Calculations on S at the (11-24)[1-100] symmetric tilt boundary in hexagonal close-packed Ru (interstitial solute, areal density 3.1 nm⁻²) with DFT-r2SCAN yield a smallest distance between an sulfur atom and any ruthenium atom of 2.25 Å, a net atomic charge of the S solute from Bader analysis of -0.61 e and a dilation normal to the GB plane relative to the clean GB of 0.25 Å.